Computed values

compound  case  method  remark  result
a-Ga2O3  O vacancy (charge +1; the missing O was bonded to 3 Ga; nearest metals Ga at 1.8 Å, Ga at 1.9 Å, Ga at 2.6 Å, Ga at 3.1 Å and Ga at 3.5 Å)  LAK on r2SCAN geometries  not checked against measurements; a learned potential made the glass; this form is never the stable one in HSE06  standard deviation of the whole ESR pattern from In, Ga and H hyperfine splittings 106.9 mT; standard deviation of the whole ESR pattern from In, Ga and H hyperfine splittings (without the nucleus that adds most) 14.4 mT; participation ratio of the spin (as a share of a cell of about 180 atoms) 0.035
(101)-oriented α-cristobalite SiO2 with 4.9 single surface silanol groups per square nanometer  etch step (*O)3SiH + H2O(g) → (*O)3Si(OH) + H2(g) (H2O replacing H), in-plane cell area of 1.63 nm²  r2SCAN+rVV10  -  length of the new Si-O bond in the product 1.63 Å